Calculated properties

gas-phase reaction MoF6 + PH3 → Mo(PH2)F5 + HF | ωB97X-D3(BJ) | activation entropy at 298 K and 1 bar relative to the separated reactants on the singlet surface: -142.9 J/(mol K) | ZPE(TS) − ΣZPE(isolated reactants) for the singlet path: 2.6 kJ/mol
GaP, Ti_Ga center, charge 0, spin 1/2, about D2 symmetry, nucleus: Ga with 4 P at 2.35 to 2.36 Å, 3.89 Å from the atom with the most spin, mean of 4 alike | HSE06 (remark: the isotropic part lacks core polarization) | isotropic hyperfine parameter a(⁶⁹Ga): 65.1 MHz | axial hyperfine coupling constant b of ⁶⁹Ga (with A∥ = a + 2b): 2.65 MHz
gas-phase ligand exchange between BBr(CH2CH3)2 and Zn(C2H5)2 to form B(CH2CH3)3 and Zn(C2H5)Br | r2SCAN-D4//ωB97X-D3(BJ) (remark: not checked against measurements) | ΔH_r(T = 298 K): -94.0 kJ/mol
TaN (P-62m), Os diffusion via vacancies, on Ta's site, paired with a vacancy of Ta | r²SCAN (remark: this method missed its lab check; may not be converged with the cell's size) | Q at fixed vacancy concentration: 3.34 eV
AlMe2(OiPr) adsorbed on bare β-Ga2O3(010), coverage 0.73 per nm², intact | rev-vdW-DF2//r2SCAN+rVV10 (remark: not checked against measurements; counts from the monomer, though the vapour can be largely dimers; the surface is metastable, as it has a lower form; at best metastable, as a reacted form is lower in r2SCAN+rVV10) | E_ad (negative values indicate attraction to the surface): -3.79 eV
SiO2 on the polar planes of SiC (4H polytype), added C atom (bonded to 1 C at 1.47 Å and 3 Si at 1.78 to 1.84 Å; 6.6 Å into the 4H-SiC from the interface at the Si face (0001) of 4H-SiC) at interstitial C (charge -2; 6.6 Å into the 4H-SiC from the interface at the Si face (0001) of 4H-SiC) in a stack | r2SCAN ΔSCF on HSE06 geometries (remark: atoms' shifts narrowly missed their lab check; one small model of the interface) | ΔE_B(C 1s) relative to the mean E_B inside the 4H-SiC without the defect: -1.71 eV
N out-diffusion at the Si-terminated hexagonal MoSi2(10-11) surface, the most weakly bound atom of an adsorbed layer of 5.6 N atoms/nm² (4 per cell), with the others left on the surface, from its most stable site 2.15 to 4.3 Å deep to that up to 2.15 Å deep | BEEF-vdW on rescaled rev-vdW-DF2 geometries (remark: not checked against measurements; the layer reconstructs the surface, and other reconstructions may be lower; a lower route may have been missed) | overall energy barrier without zero-point correction: 0.64 eV
reaction Ru(chd)* → Ru(cyclo[CH2CHCHCHCHCH])* + H* on Ru(10-15) precovered with 13.3 O per nm², 1.35 nm² cell, chd: 1,3-cyclohexadiene | harmonic transition-state theory on RPBE//rev-vdW-DF2 (remark: the layer rearranges into a higher form than its reference, and a lower one may exist; the barrier may be too high, as the path starts above the reactants' lowest state; the search may have missed a lower arrangement of the layer; the barrier may be too low, as DFT didn't follow the whole path) | log10 of the forward rate coefficient in s⁻¹ at 200 °C: 3.8 | log10 of the forward rate coefficient in s⁻¹ at 300 °C: 5.5 | log10 of the forward rate coefficient in s⁻¹ at 400 °C: 6.6 | log10(k_rev/s⁻¹) at 300 °C, per site at unit coverages: 13.1
interstitial H in amorphous In-Al-Zn oxide (In:Al:Zn = 3:1:2), mean over samples, Fermi level at the conduction band minimum, against ½H2 | DD-PBE0 (remark: a learned potential made the glass; the activation energy is too high, to judge by measurements on In-Ga-Zn oxides) | formation energy of the most stable site plus percolation barrier for migration, charge +1: 0.62 eV
monoclinic HfO2 (P21/c), Sc on Hf's site next to interstitial Cu, charge +1, spin 1/2, about C1 symmetry, nucleus: O with 1 Cu at 1.90 Å, 2 Hf at 2.10 to 2.17 Å and 1 Sc at 2.22 Å, 1.9 Å from the atom with the most spin | r2SCAN on HSE06 geometries (remark: in a test radical the isotropic part was over 25% off the all-electron value) | isotropic ¹⁷O hyperfine constant A_iso: -37.0 MHz | ¹⁷O anisotropic hfi parameter (A∥ − a)/2: -18.7 MHz
amorphous Si2N2O (NH2: 1.7 nm⁻², OH: 3.4 nm⁻², NH: 3.4 nm⁻²), C atom (bonded to 3 H and N; one of 8 alike) of intact adsorbed Hf(NMe2)4, coverage 0.85 per nm² | r2SCAN+rVV10 (remark: one small patch, and a learned potential made the glass; the surface is metastable, as it has a lower form) | d_min(C–H): 1.09 Å | max. C-H bond distance: 1.10 Å | C-N bond distance: 1.46 Å | perpendicular height above the outermost heavy atom of the adsorbate-free substrate: 2.5 Å
single Pb atom on freestanding pristine monolayer 1T-PtS2 | RPBE on r2SCAN+rVV10 geometries (remark: the same calculation in r2SCAN+rVV10 missed its lab check; may not be converged) | −ΔE_ads at the most stable site, relative to the free atom: 1.05 eV | E_TS − E_free atom for penetration through the sheet: 2.48 eV
amorphous Al2O3 with 7.2 OH groups/nm², C atom (in a molecule with no bond to the surface; bonded to 3 H and C; one of 2 alike) of intact adsorbed SiMe3(NEt2), coverage 0.90 per nm² | PBEsol ΔSCF on r2SCAN+rVV10 geometries (remark: its lab check passed, but had no case like this; one small patch, and a learned potential made the glass; the surface is metastable, as it has a lower form) | BE(C 1s) relative to E_vac of the surface prior to adsorption (single-line experimental calibration): 289.76 eV
CH3CHCHC(CH3)O* → CH3CCHC(CH3)O* + H* on Al/Cu-terminated η2-CuAl(001) (axes b < c < a) | harmonic transition-state theory on optB88-vdW//rev-vdW-DF2 (remark: the same calculation in rev-vdW-DF2 missed its lab check on barriers) | log10 of the forward rate coefficient in s⁻¹ at 200 °C: 0.0 | log10 of the forward rate coefficient in s⁻¹ at 300 °C: 2.4 | log10 of the forward rate coefficient in s⁻¹ at 400 °C: 4.1 | log10(k_rev/s⁻¹) at 300 °C, per site at unit coverages: 8.7 | log10 of the reactive sticking probability at 300 °C: 0.0
β-Si3N4(0001) surface with 6.0 NH2/nm² and 6.0 NH/nm², reaction N-InMe(NH2)* + NH3 → N-In(NH2)2* + CH4 (co-reactant's ligand exchange; following N-H* + InMe3 → N-InMe2* + CH4 and then N-InMe2* + NH3 → N-InMe(NH2)* + CH4; the grafted In is bonded to one N and two NH2 of the surface), 1.50 nm² cell | RPBE//r2SCAN+rVV10 (remark: r2SCAN+rVV10 missed its lab check on barriers) | reaction barrier with respect to the adsorbed initial state: 1.65 eV | ΔE‡ relative to separated reactants: 1.56 eV | ΔE‡_rev (adsorbed products → TS): 1.96 eV
reaction Zr(CH3)Cp2* → ZrCp2* + CH3* on Si-terminated ZrSi2(021) (axes c < a < b) | r2SCAN+rVV10//rev-vdW-DF2 (remark: this method puts whole depositions too far uphill) | reaction energy for separately adsorbed reactants and products: -1.20 eV